Relaxed structures from a DFT study of an adlayer of CH3C on Al/Ru-terminated RuAl(110)

They can include metastable forms and reference structures, such as a clean host or a free molecule. Learned potentials proposed many of the starting structures, and made any amorphous part.

A slab (Al32C2H3Ru32), relaxed in rev-vdW-DF2 with the first 32 atoms held:
69
Lattice="10.3674 0 0 -3.4558 9.7744 0 0 0 22.5" pbc="T T F"
Ru 0.864 1.222 6
Al 3.456 1.222 6
Ru 6.048 1.222 6
Al 8.639 1.222 6
Al 0 3.665 6
Ru 2.592 3.665 6
Al 5.184 3.665 6
Ru 7.776 3.665 6
Ru -0.864 6.109 6
Al 1.728 6.109 6
Ru 4.32 6.109 6
Al 6.912 6.109 6
Al -1.728 8.553 6
Ru 0.864 8.553 6
Al 3.456 8.553 6
Ru 6.048 8.553 6
Al 0 0 8.116
Ru 2.592 0 8.116
Al 5.184 0 8.116
Ru 7.776 0 8.116
Ru -0.864 2.444 8.116
Al 1.728 2.444 8.116
Ru 4.32 2.444 8.116
Al 6.912 2.444 8.116
Al -1.728 4.887 8.116
Ru 0.864 4.887 8.116
Al 3.456 4.887 8.116
Ru 6.048 4.887 8.116
Ru -2.592 7.331 8.116
Al 0 7.331 8.116
Ru 2.592 7.331 8.116
Al 5.184 7.331 8.116
Ru 0.87 1.218 10.206
Al 3.456 1.222 10.221
Ru 6.042 1.225 10.205
Al 8.64 1.223 10.234
Al -0.018 3.64 10.162
Ru 2.587 3.675 10.226
Al 5.188 3.662 10.211
Ru 7.77 3.671 10.206
Ru -0.854 6.107 10.225
Al 1.728 6.11 10.221
Ru 4.309 6.109 10.226
Al 6.912 6.11 10.221
Ru 0.868 8.544 10.226
Ru 6.053 8.549 10.205
Al -1.732 8.555 10.211
Al 3.472 8.576 10.167
Al 5.149 0.02 12.346
Al 10.324 0.033 12.34
Al 1.767 2.422 12.347
Ru 4.346 2.45 12.311
Al 6.957 2.414 12.341
Ru -0.818 2.509 12.304
Al 3.488 4.862 12.333
Ru 6.049 4.862 12.311
Al 8.606 4.917 12.348
Al 5.215 7.306 12.345
Ru -2.595 7.359 12.311
Al -0.035 7.353 12.331
Ru 4.279 9.717 12.304
Ru -0.888 9.767 12.311
Ru 0.852 4.872 12.375
Ru 2.597 7.34 12.38
C 1.712 6.114 13.587
C 1.727 6.151 15.09
H 2.017 5.169 15.498
H 0.718 6.384 15.469
H 2.425 6.911 15.474

A slab (Al32C4H6Ru32), relaxed in rev-vdW-DF2 with the first 32 atoms held:
74
Lattice="10.3674 0 0 -3.4558 9.7744 0 0 0 22.5" pbc="T T F"
Ru 0.864 1.222 6
Al 3.456 1.222 6
Ru 6.048 1.222 6
Al 8.639 1.222 6
Al 0 3.665 6
Ru 2.592 3.665 6
Al 5.184 3.665 6
Ru 7.776 3.665 6
Ru -0.864 6.109 6
Al 1.728 6.109 6
Ru 4.32 6.109 6
Al 6.912 6.109 6
Al -1.728 8.553 6
Ru 0.864 8.553 6
Al 3.456 8.553 6
Ru 6.048 8.553 6
Al 0 0 8.116
Ru 2.592 0 8.116
Al 5.184 0 8.116
Ru 7.776 0 8.116
Ru -0.864 2.444 8.116
Al 1.728 2.444 8.116
Ru 4.32 2.444 8.116
Al 6.912 2.444 8.116
Al -1.728 4.887 8.116
Ru 0.864 4.887 8.116
Al 3.456 4.887 8.116
Ru 6.048 4.887 8.116
Ru -2.592 7.331 8.116
Al 0 7.331 8.116
Ru 2.592 7.331 8.116
Al 5.184 7.331 8.116
Ru 0.846 1.227 10.223
Al 3.435 1.196 10.174
Ru 6.053 1.228 10.241
Al 8.642 1.22 10.224
Al 0.022 3.691 10.174
Ru 2.611 3.66 10.223
Al 5.182 3.667 10.224
Ru 7.771 3.659 10.241
Ru -0.862 6.111 10.195
Al 1.724 6.111 10.232
Ru 4.331 6.093 10.223
Al 6.929 6.138 10.174
Al -1.724 8.55 10.231
Ru 0.862 8.55 10.195
Al 3.439 8.524 10.174
Ru 6.037 8.569 10.223
Ru 2.627 0.032 12.314
Al 6.913 2.443 12.318
Al -1.719 4.899 12.339
Ru 0.83 4.854 12.314
Al 3.39 4.933 12.335
Al 0.001 7.33 12.339
Ru 7.757 7.287 12.314
Ru 2.612 7.374 12.314
Al -3.389 9.728 12.334
Al 1.72 9.762 12.339
Ru -0.859 2.444 12.388
Al 1.729 2.443 12.356
Ru 4.316 2.443 12.388
Ru 6.047 4.89 12.388
Al 5.185 7.33 12.356
Ru 4.322 9.77 12.388
C 8.617 1.238 13.615
C 5.218 3.641 13.615
C 8.641 1.221 15.118
C 5.202 3.656 15.118
H 9.492 0.611 15.466
H 7.72 0.777 15.53
H 8.765 2.236 15.53
H 5.101 2.638 15.529
H 6.116 4.117 15.526
H 4.34 4.247 15.472

A slab (Al32C4H6Ru32), relaxed in rev-vdW-DF2 with the first 32 atoms held:
74
Lattice="10.3674 0 0 -3.4558 9.7744 0 0 0 22.5" pbc="T T F"
Ru 0.864 1.222 6
Al 3.456 1.222 6
Ru 6.048 1.222 6
Al 8.639 1.222 6
Al 0 3.665 6
Ru 2.592 3.665 6
Al 5.184 3.665 6
Ru 7.776 3.665 6
Ru -0.864 6.109 6
Al 1.728 6.109 6
Ru 4.32 6.109 6
Al 6.912 6.109 6
Al -1.728 8.553 6
Ru 0.864 8.553 6
Al 3.456 8.553 6
Ru 6.048 8.553 6
Al 0 0 8.116
Ru 2.592 0 8.116
Al 5.184 0 8.116
Ru 7.776 0 8.116
Ru -0.864 2.444 8.116
Al 1.728 2.444 8.116
Ru 4.32 2.444 8.116
Al 6.912 2.444 8.116
Al -1.728 4.887 8.116
Ru 0.864 4.887 8.116
Al 3.456 4.887 8.116
Ru 6.048 4.887 8.116
Ru -2.592 7.331 8.116
Al 0 7.331 8.116
Ru 2.592 7.331 8.116
Al 5.184 7.331 8.116
Ru 0.858 1.234 10.222
Al 3.446 1.195 10.165
Ru 6.041 1.234 10.222
Al 8.63 1.195 10.165
Al 0 3.664 10.222
Ru 2.592 3.666 10.249
Al 5.184 3.664 10.222
Ru 7.776 3.666 10.25
Ru -0.856 6.095 10.222
Al 1.739 6.137 10.159
Ru 4.328 6.095 10.222
Al 6.923 6.137 10.159
Al -1.729 8.552 10.24
Ru 0.862 8.553 10.203
Al 3.454 8.551 10.24
Ru 6.046 8.553 10.204
Ru 2.664 0.064 12.317
Ru 7.847 0.064 12.317
Al 1.736 2.438 12.336
Al 6.919 2.438 12.337
Al -1.728 4.892 12.34
Al 3.455 4.892 12.339
Ru 2.51 7.259 12.316
Ru 7.694 7.259 12.316
Al -0.091 7.377 12.349
Al 5.092 7.376 12.349
Al -3.373 9.725 12.345
Al 1.81 9.725 12.345
Ru 4.321 2.412 12.387
Ru 9.506 2.412 12.387
Ru 0.87 4.923 12.381
Ru 6.053 4.923 12.381
C 0.015 3.663 13.589
C 5.189 3.669 13.589
C -0.003 3.624 15.093
C 5.167 3.639 15.093
H 4.686 2.726 15.479
H -0.612 2.789 15.476
H 1.023 3.512 15.482
H 6.191 3.695 15.496
H 4.613 4.513 15.476
H -0.407 4.568 15.493

A slab (Al32C4H6Ru32), relaxed in rev-vdW-DF2 with the first 32 atoms held:
74
Lattice="10.3674 0 0 -3.4558 9.7744 0 0 0 22.5" pbc="T T F"
Ru 0.864 1.222 6
Al 3.456 1.222 6
Ru 6.048 1.222 6
Al 8.639 1.222 6
Al 0 3.665 6
Ru 2.592 3.665 6
Al 5.184 3.665 6
Ru 7.776 3.665 6
Ru -0.864 6.109 6
Al 1.728 6.109 6
Ru 4.32 6.109 6
Al 6.912 6.109 6
Al -1.728 8.553 6
Ru 0.864 8.553 6
Al 3.456 8.553 6
Ru 6.048 8.553 6
Al 0 0 8.116
Ru 2.592 0 8.116
Al 5.184 0 8.116
Ru 7.776 0 8.116
Ru -0.864 2.444 8.116
Al 1.728 2.444 8.116
Ru 4.32 2.444 8.116
Al 6.912 2.444 8.116
Al -1.728 4.887 8.116
Ru 0.864 4.887 8.116
Al 3.456 4.887 8.116
Ru 6.048 4.887 8.116
Ru -2.592 7.331 8.116
Al 0 7.331 8.116
Ru 2.592 7.331 8.116
Al 5.184 7.331 8.116
Ru 0.862 1.22 10.195
Al 3.438 1.193 10.173
Ru 6.036 1.238 10.223
Al 8.643 1.219 10.231
Al -0.021 3.64 10.174
Ru 2.597 3.672 10.242
Al 5.186 3.664 10.225
Ru 7.757 3.67 10.223
Ru -0.845 6.104 10.223
Al 1.726 6.11 10.225
Ru 4.315 6.103 10.242
Al 6.933 6.134 10.174
Ru 0.875 8.537 10.223
Al -1.732 8.556 10.231
Al 3.474 8.582 10.173
Ru 6.05 8.555 10.195
Al 0 0 12.339
Ru 2.612 0.044 12.314
Al 1.719 2.432 12.339
Al 6.977 2.396 12.335
Ru -0.83 2.476 12.314
Al 3.456 4.887 12.319
Al 5.193 7.342 12.339
Ru 7.742 7.298 12.314
Al -0.065 7.378 12.335
Ru 4.3 9.73 12.314
Al 5.184 0 12.356
Ru 4.32 2.438 12.387
Al -1.727 4.887 12.355
Ru 0.861 4.888 12.389
Ru 6.052 4.886 12.389
Ru 2.592 7.335 12.387
C 5.156 3.683 13.615
C 1.76 6.088 13.615
C 5.186 3.672 15.117
C 1.733 6.097 15.118
H 5.987 2.998 15.464
H 4.235 3.301 15.535
H 5.389 4.675 15.527
H 1.531 5.093 15.525
H 2.684 6.467 15.534
H 0.932 6.771 15.467

A slab (Al32C4H6Ru32), relaxed in rev-vdW-DF2 with the first 32 atoms held:
74
Lattice="10.3674 0 0 -3.4558 9.7744 0 0 0 22.5" pbc="T T F"
Ru 0.864 1.222 6
Al 3.456 1.222 6
Ru 6.048 1.222 6
Al 8.639 1.222 6
Al 0 3.665 6
Ru 2.592 3.665 6
Al 5.184 3.665 6
Ru 7.776 3.665 6
Ru -0.864 6.109 6
Al 1.728 6.109 6
Ru 4.32 6.109 6
Al 6.912 6.109 6
Al -1.728 8.553 6
Ru 0.864 8.553 6
Al 3.456 8.553 6
Ru 6.048 8.553 6
Al 0 0 8.116
Ru 2.592 0 8.116
Al 5.184 0 8.116
Ru 7.776 0 8.116
Ru -0.864 2.444 8.116
Al 1.728 2.444 8.116
Ru 4.32 2.444 8.116
Al 6.912 2.444 8.116
Al -1.728 4.887 8.116
Ru 0.864 4.887 8.116
Al 3.456 4.887 8.116
Ru 6.048 4.887 8.116
Ru -2.592 7.331 8.116
Al 0 7.331 8.116
Ru 2.592 7.331 8.116
Al 5.184 7.331 8.116
Ru 0.858 1.234 10.221
Al 3.446 1.195 10.165
Ru 6.041 1.234 10.221
Al 8.63 1.195 10.165
Al 0 3.664 10.222
Ru 2.592 3.666 10.25
Al 5.184 3.664 10.222
Ru 7.776 3.666 10.249
Ru -0.856 6.095 10.222
Al 1.739 6.137 10.159
Ru 4.328 6.095 10.222
Al 6.923 6.137 10.159
Al -1.729 8.551 10.24
Ru 0.862 8.553 10.204
Al 3.454 8.551 10.24
Ru 6.046 8.553 10.203
Ru 2.664 0.065 12.317
Ru 7.848 0.064 12.317
Al 1.735 2.438 12.336
Al 6.919 2.438 12.335
Al -1.729 4.891 12.339
Al 3.456 4.892 12.34
Ru 2.51 7.259 12.316
Ru 7.694 7.259 12.316
Al -0.091 7.377 12.349
Al 5.093 7.377 12.348
Al -3.373 9.725 12.345
Al 1.811 9.725 12.346
Ru 4.322 2.412 12.387
Ru 9.505 2.412 12.387
Ru 0.87 4.923 12.381
Ru 6.054 4.923 12.381
C 0.008 3.667 13.588
C 5.201 3.661 13.589
C -0.011 3.635 15.093
C 5.188 3.621 15.092
H -0.511 2.732 15.478
H 4.522 2.832 15.477
H 6.205 3.431 15.474
H 1.015 3.667 15.493
H -0.544 4.52 15.479
H 4.858 4.592 15.499

A slab (Al32C8H12Ru32), relaxed in rev-vdW-DF2 with the first 32 atoms held:
84
Lattice="10.3674 0 0 -3.4558 9.7744 0 0 0 22.5" pbc="T T F"
Ru 0.864 1.222 6
Al 3.456 1.222 6
Ru 6.048 1.222 6
Al 8.639 1.222 6
Al 0 3.665 6
Ru 2.592 3.665 6
Al 5.184 3.665 6
Ru 7.776 3.665 6
Ru -0.864 6.109 6
Al 1.728 6.109 6
Ru 4.32 6.109 6
Al 6.912 6.109 6
Al -1.728 8.553 6
Ru 0.864 8.553 6
Al 3.456 8.553 6
Ru 6.048 8.553 6
Al 0 0 8.116
Ru 2.592 0 8.116
Al 5.184 0 8.116
Ru 7.776 0 8.116
Ru -0.864 2.444 8.116
Al 1.728 2.444 8.116
Ru 4.32 2.444 8.116
Al 6.912 2.444 8.116
Al -1.728 4.887 8.116
Ru 0.864 4.887 8.116
Al 3.456 4.887 8.116
Ru 6.048 4.887 8.116
Ru -2.592 7.331 8.116
Al 0 7.331 8.116
Ru 2.592 7.331 8.116
Al 5.184 7.331 8.116
Al 3.458 1.225 10.139
Al -0.002 3.662 10.139
Al 6.914 6.112 10.139
Al 3.454 8.55 10.139
Ru 0.862 1.216 10.241
Ru 6.052 1.226 10.241
Al 8.64 1.223 10.222
Ru 2.594 3.671 10.241
Al 5.183 3.664 10.222
Ru 7.771 3.662 10.241
Ru -0.86 6.113 10.241
Al 1.728 6.11 10.222
Ru 4.318 6.104 10.241
Ru 0.859 8.549 10.241
Al -1.729 8.552 10.222
Ru 6.05 8.558 10.241
Al 0 0 12.31
Al 6.911 2.444 12.31
Al 3.455 4.888 12.31
Al 0 7.331 12.31
Ru 2.601 0.014 12.387
Al 5.183 0.001 12.398
Al 1.727 2.445 12.398
Ru 4.313 2.435 12.396
Ru -0.858 2.453 12.396
Al -1.729 4.888 12.398
Ru 0.854 4.874 12.387
Ru 6.057 4.901 12.387
Ru 2.598 7.34 12.396
Al 5.183 7.332 12.398
Ru 7.769 7.322 12.396
Ru 4.309 9.761 12.387
C 8.642 1.212 13.633
C 5.195 3.666 13.633
C 1.731 6.099 13.633
C -1.717 8.553 13.633
C 8.654 1.21 15.139
C 5.201 3.655 15.139
C 1.743 6.097 15.139
C -1.712 8.542 15.139
H 9.22 0.338 15.508
H 7.629 1.118 15.535
H 9.117 2.123 15.549
H 4.494 2.914 15.549
H 6.212 3.412 15.508
H 4.946 4.652 15.535
H 2.308 5.225 15.508
H 0.718 6.005 15.535
H 2.206 7.01 15.549
H -2.419 7.802 15.549
H -0.701 8.3 15.509
H -1.966 9.54 15.535

A slab (Al32C8H12Ru32), relaxed in rev-vdW-DF2 with the first 32 atoms held:
84
Lattice="10.3674 0 0 -3.4558 9.7744 0 0 0 22.5" pbc="T T F"
Ru 0.864 1.222 6
Al 3.456 1.222 6
Ru 6.048 1.222 6
Al 8.639 1.222 6
Al 0 3.665 6
Ru 2.592 3.665 6
Al 5.184 3.665 6
Ru 7.776 3.665 6
Ru -0.864 6.109 6
Al 1.728 6.109 6
Ru 4.32 6.109 6
Al 6.912 6.109 6
Al -1.728 8.553 6
Ru 0.864 8.553 6
Al 3.456 8.553 6
Ru 6.048 8.553 6
Al 0 0 8.116
Ru 2.592 0 8.116
Al 5.184 0 8.116
Ru 7.776 0 8.116
Ru -0.864 2.444 8.116
Al 1.728 2.444 8.116
Ru 4.32 2.444 8.116
Al 6.912 2.444 8.116
Al -1.728 4.887 8.116
Ru 0.864 4.887 8.116
Al 3.456 4.887 8.116
Ru 6.048 4.887 8.116
Ru -2.592 7.331 8.116
Al 0 7.331 8.116
Ru 2.592 7.331 8.116
Al 5.184 7.331 8.116
Al 3.454 1.22 10.139
Al 0.001 3.668 10.139
Al 6.91 6.107 10.139
Al 3.457 8.555 10.139
Ru 0.86 1.218 10.241
Ru 6.05 1.227 10.241
Al 8.639 1.221 10.222
Ru 2.596 3.67 10.241
Al 5.184 3.667 10.222
Ru 7.773 3.66 10.241
Ru -0.862 6.114 10.241
Al 1.727 6.109 10.222
Ru 4.315 6.105 10.241
Ru 0.861 8.547 10.241
Al -1.728 8.554 10.222
Ru 6.052 8.557 10.241
Al -0.001 0.001 12.31
Al 6.911 2.444 12.31
Al 3.455 4.888 12.31
Al -0.001 7.332 12.31
Ru 2.598 0.01 12.395
Al 5.182 0.001 12.398
Al 1.726 2.445 12.398
Ru 4.309 2.43 12.388
Ru -0.855 2.457 12.388
Al -1.729 4.889 12.398
Ru 0.856 4.878 12.395
Ru 6.054 4.897 12.395
Ru 2.6 7.345 12.388
Al 5.182 7.331 12.398
Ru 7.765 7.318 12.388
Ru 4.312 9.765 12.395
C 8.649 1.221 13.633
C 5.189 3.654 13.633
C 1.738 6.108 13.633
C -1.726 8.546 13.633
C 8.657 1.21 15.139
C 5.204 3.649 15.139
C 1.747 6.096 15.139
C -1.714 8.542 15.139
H 7.858 0.572 15.549
H 9.624 0.822 15.502
H 8.548 2.231 15.541
H 5.883 2.857 15.501
H 4.202 3.423 15.542
H 5.552 4.611 15.55
H 0.945 5.461 15.549
H 2.712 5.703 15.501
H 1.643 7.117 15.542
H -1.023 7.764 15.503
H -2.712 8.3 15.541
H -1.383 9.51 15.549

A slab (Al32C8H12Ru32), relaxed in rev-vdW-DF2 with the first 32 atoms held:
84
Lattice="10.3674 0 0 -3.4558 9.7744 0 0 0 22.5" pbc="T T F"
Ru 0.864 1.222 6
Al 3.456 1.222 6
Ru 6.048 1.222 6
Al 8.639 1.222 6
Al 0 3.665 6
Ru 2.592 3.665 6
Al 5.184 3.665 6
Ru 7.776 3.665 6
Ru -0.864 6.109 6
Al 1.728 6.109 6
Ru 4.32 6.109 6
Al 6.912 6.109 6
Al -1.728 8.553 6
Ru 0.864 8.553 6
Al 3.456 8.553 6
Ru 6.048 8.553 6
Al 0 0 8.116
Ru 2.592 0 8.116
Al 5.184 0 8.116
Ru 7.776 0 8.116
Ru -0.864 2.444 8.116
Al 1.728 2.444 8.116
Ru 4.32 2.444 8.116
Al 6.912 2.444 8.116
Al -1.728 4.887 8.116
Ru 0.864 4.887 8.116
Al 3.456 4.887 8.116
Ru 6.048 4.887 8.116
Ru -2.592 7.331 8.116
Al 0 7.331 8.116
Ru 2.592 7.331 8.116
Al 5.184 7.331 8.116
Al 3.454 1.218 10.139
Al 0.002 3.669 10.139
Al 6.909 6.106 10.139
Al 3.458 8.556 10.139
Ru 0.86 1.218 10.241
Ru 6.05 1.227 10.241
Al 8.639 1.22 10.222
Ru 2.596 3.669 10.241
Al 5.185 3.666 10.222
Ru 7.774 3.66 10.241
Ru -0.862 6.114 10.241
Al 1.727 6.108 10.222
Ru 4.315 6.105 10.241
Ru 0.862 8.547 10.241
Al -1.727 8.554 10.222
Ru 6.052 8.556 10.241
Al 0.001 -0.001 12.31
Al 6.912 2.443 12.31
Al 3.456 4.887 12.311
Al 0 7.331 12.31
Ru 2.599 0.009 12.397
Al 5.184 0 12.398
Al 1.729 2.444 12.398
Ru 4.31 2.429 12.386
Ru -0.854 2.457 12.386
Al -1.728 4.887 12.398
Ru 0.858 4.878 12.397
Ru 6.054 4.896 12.397
Ru 2.602 7.345 12.386
Al 5.184 7.33 12.398
Ru 7.766 7.316 12.386
Ru 4.314 9.765 12.397
C 8.649 1.224 13.633
C 5.18 3.659 13.633
C 1.729 6.118 13.633
C -1.735 8.548 13.633
C 8.646 1.218 15.139
C 5.183 3.665 15.139
C 1.72 6.116 15.139
C -1.734 8.556 15.139
H 8.124 0.337 15.548
H 9.68 1.231 15.525
H 8.152 2.127 15.52
H 5.517 2.688 15.527
H 4.159 3.825 15.518
H 5.836 4.453 15.548
H 1.167 5.255 15.548
H 2.752 6.093 15.528
H 1.258 7.043 15.517
H -1.376 7.588 15.527
H -2.762 8.691 15.517
H -1.101 9.36 15.548

A slab (Al32C8H12Ru32), relaxed in rev-vdW-DF2 with the first 32 atoms held:
84
Lattice="10.3674 0 0 -3.4558 9.7744 0 0 0 22.5" pbc="T T F"
Ru 0.864 1.222 6
Al 3.456 1.222 6
Ru 6.048 1.222 6
Al 8.639 1.222 6
Al 0 3.665 6
Ru 2.592 3.665 6
Al 5.184 3.665 6
Ru 7.776 3.665 6
Ru -0.864 6.109 6
Al 1.728 6.109 6
Ru 4.32 6.109 6
Al 6.912 6.109 6
Al -1.728 8.553 6
Ru 0.864 8.553 6
Al 3.456 8.553 6
Ru 6.048 8.553 6
Al 0 0 8.116
Ru 2.592 0 8.116
Al 5.184 0 8.116
Ru 7.776 0 8.116
Ru -0.864 2.444 8.116
Al 1.728 2.444 8.116
Ru 4.32 2.444 8.116
Al 6.912 2.444 8.116
Al -1.728 4.887 8.116
Ru 0.864 4.887 8.116
Al 3.456 4.887 8.116
Ru 6.048 4.887 8.116
Ru -2.592 7.331 8.116
Al 0 7.331 8.116
Ru 2.592 7.331 8.116
Al 5.184 7.331 8.116
Al 3.457 1.225 10.139
Al -0.002 3.663 10.139
Al 6.913 6.112 10.139
Al 3.454 8.55 10.139
Ru 0.862 1.217 10.241
Ru 6.052 1.226 10.241
Al 8.64 1.223 10.222
Ru 2.594 3.671 10.241
Al 5.183 3.664 10.222
Ru 7.771 3.662 10.241
Ru -0.86 6.113 10.241
Al 1.729 6.11 10.222
Ru 4.317 6.104 10.241
Ru 0.859 8.549 10.241
Al -1.729 8.552 10.222
Ru 6.05 8.558 10.241
Al 0 0 12.31
Al 6.911 2.444 12.31
Al 3.455 4.888 12.31
Al 0 7.331 12.31
Ru 2.601 0.013 12.388
Al 5.185 0 12.398
Al 1.728 2.443 12.398
Ru 4.313 2.435 12.396
Ru -0.857 2.453 12.396
Al -1.727 4.886 12.399
Ru 0.854 4.874 12.388
Ru 6.057 4.901 12.387
Ru 2.598 7.341 12.396
Al 5.184 7.33 12.398
Ru 7.769 7.321 12.396
Ru 4.31 9.761 12.387
C 8.634 1.218 13.634
C 5.168 3.684 13.634
C 1.715 6.111 13.633
C -1.737 8.565 13.634
C 8.63 1.229 15.139
C 5.145 3.692 15.139
C 1.706 6.125 15.139
C -1.752 8.569 15.139
H 8.799 0.215 15.539
H 7.643 1.558 15.507
H 9.394 1.91 15.548
H 4.72 2.762 15.55
H 6.162 3.833 15.544
H 4.536 4.539 15.499
H 1.89 5.114 15.54
H 0.712 6.439 15.503
H 2.457 6.819 15.549
H -2.141 7.624 15.55
H -0.741 8.748 15.541
H -2.392 9.391 15.503

A slab (Al32C12H18Ru32), relaxed in rev-vdW-DF2 with the first 32 atoms held:
94
Lattice="10.3674 0 0 -3.4558 9.7744 0 0 0 22.5" pbc="T T F"
Ru 0.864 1.222 6
Al 3.456 1.222 6
Ru 6.048 1.222 6
Al 8.639 1.222 6
Al 0 3.665 6
Ru 2.592 3.665 6
Al 5.184 3.665 6
Ru 7.776 3.665 6
Ru -0.864 6.109 6
Al 1.728 6.109 6
Ru 4.32 6.109 6
Al 6.912 6.109 6
Al -1.728 8.553 6
Ru 0.864 8.553 6
Al 3.456 8.553 6
Ru 6.048 8.553 6
Al 0 0 8.116
Ru 2.592 0 8.116
Al 5.184 0 8.116
Ru 7.776 0 8.116
Ru -0.864 2.444 8.116
Al 1.728 2.444 8.116
Ru 4.32 2.444 8.116
Al 6.912 2.444 8.116
Al -1.728 4.887 8.116
Ru 0.864 4.887 8.116
Al 3.456 4.887 8.116
Ru 6.048 4.887 8.116
Ru -2.592 7.331 8.116
Al 0 7.331 8.116
Ru 2.592 7.331 8.116
Al 5.184 7.331 8.116
Al 3.458 1.22 10.134
Al 0.004 3.663 10.134
Ru 0.867 1.222 10.246
Al 8.654 1.245 10.19
Al 5.173 3.647 10.19
Ru 2.593 3.662 10.246
Al 1.71 6.088 10.19
Al 6.912 6.109 10.169
Al -1.714 8.569 10.19
Al 3.457 8.552 10.167
Ru 6.066 1.21 10.261
Ru 7.76 3.681 10.256
Ru -0.884 6.119 10.256
Ru 4.316 6.106 10.259
Ru 0.881 8.539 10.261
Ru 6.049 8.557 10.259
Al 6.933 2.451 12.319
Al 3.461 4.886 12.312
Al 0 7.308 12.319
Al 5.166 7.343 12.319
Al -3.453 9.769 12.312
Al 5.118 0.047 12.374
Al 1.743 2.433 12.425
Ru 9.511 2.417 12.386
Ru 4.339 2.469 12.384
Al -1.666 4.844 12.386
Ru 0.891 4.888 12.386
Ru -0.881 9.748 12.384
Ru 6.061 4.913 12.479
Ru 7.755 7.31 12.479
Ru 2.596 7.357 12.478
Ru 4.296 9.761 12.478
C 8.778 1.187 13.711
C 5.303 3.522 13.711
C 1.807 5.989 13.711
C -1.553 8.488 13.711
C 6.664 6.284 13.79
C 3.23 8.712 13.793
C 8.982 1.297 15.193
C 5.278 3.294 15.192
C 1.772 5.76 15.193
C -1.347 8.587 15.192
C 6.473 6.419 15.264
C 3.048 8.841 15.269
H -0.535 1.952 15.444
H 4.952 2.273 15.447
H 1.438 4.741 15.443
H -0.493 9.236 15.447
H 6.576 0.11 15.612
H 6.266 3.486 15.649
H 5.51 6.003 15.602
H 6.544 7.465 15.602
H -1.198 7.592 15.649
H 2.088 8.425 15.612
H 9.142 0.306 15.654
H 8.08 1.728 15.663
H 4.564 3.994 15.663
H 2.76 5.94 15.654
H 1.065 6.467 15.664
H -2.245 9.027 15.663
H 7.271 5.855 15.782
H 3.849 8.274 15.782

A slab (Al32C12H18Ru32), relaxed in rev-vdW-DF2 with the first 32 atoms held:
94
Lattice="10.3674 0 0 -3.4558 9.7744 0 0 0 22.5" pbc="T T F"
Ru 0.864 1.222 6
Al 3.456 1.222 6
Ru 6.048 1.222 6
Al 8.639 1.222 6
Al 0 3.665 6
Ru 2.592 3.665 6
Al 5.184 3.665 6
Ru 7.776 3.665 6
Ru -0.864 6.109 6
Al 1.728 6.109 6
Ru 4.32 6.109 6
Al 6.912 6.109 6
Al -1.728 8.553 6
Ru 0.864 8.553 6
Al 3.456 8.553 6
Ru 6.048 8.553 6
Al 0 0 8.116
Ru 2.592 0 8.116
Al 5.184 0 8.116
Ru 7.776 0 8.116
Ru -0.864 2.444 8.116
Al 1.728 2.444 8.116
Ru 4.32 2.444 8.116
Al 6.912 2.444 8.116
Al -1.728 4.887 8.116
Ru 0.864 4.887 8.116
Al 3.456 4.887 8.116
Ru 6.048 4.887 8.116
Ru -2.592 7.331 8.116
Al 0 7.331 8.116
Ru 2.592 7.331 8.116
Al 5.184 7.331 8.116
Al 3.459 1.223 10.127
Al 1.725 6.108 10.127
Al 8.639 1.223 10.166
Al 5.17 3.644 10.194
Al 0.014 3.686 10.194
Ru 2.592 3.665 10.248
Al 6.913 6.108 10.166
Al 3.444 8.53 10.193
Al -1.716 8.575 10.193
Ru 0.85 1.242 10.256
Ru 6.065 1.202 10.257
Ru 7.776 3.665 10.258
Ru -0.881 6.128 10.257
Ru 4.334 6.089 10.256
Ru 0.864 8.553 10.254
Ru 6.048 8.552 10.265
Al 6.906 2.45 12.316
Al -1.72 4.88 12.316
Al 5.147 7.34 12.329
Al -3.418 9.764 12.328
Al 5.152 0.032 12.372
Al 1.774 2.422 12.386
Ru 4.335 2.459 12.38
Ru 0.85 4.871 12.38
Al 3.411 4.908 12.385
Al 0.033 7.298 12.372
Ru 2.59 7.345 12.379
Ru -0.861 9.759 12.379
Ru 7.802 0.016 12.478
Ru 9.491 2.417 12.477
Ru 6.062 4.912 12.477
Ru 7.75 7.314 12.478
C 5.287 3.523 13.707
C -0.098 3.804 13.707
C -1.587 8.532 13.707
C 3.318 8.57 13.707
C 8.864 1.061 13.795
C 6.69 6.267 13.795
C 5.254 3.301 15.188
C -0.059 4.023 15.189
C 3.098 8.479 15.188
C -1.364 8.62 15.187
C 9.035 0.949 15.273
C 6.522 6.377 15.273
H 4.902 2.29 15.446
H 0.296 5.034 15.447
H 2.275 7.792 15.439
H -0.54 9.306 15.439
H -0.358 1.337 15.609
H 0.639 3.299 15.648
H 6.246 3.467 15.646
H 5.549 5.987 15.612
H 6.633 7.411 15.636
H -1.151 7.627 15.621
H 2.885 9.472 15.623
H 5.467 9.69 15.634
H -1.049 3.858 15.65
H 4.557 4.023 15.652
H 4.011 8.098 15.679
H -2.276 9.001 15.681
H 8.255 1.553 15.776
H 7.304 5.774 15.774
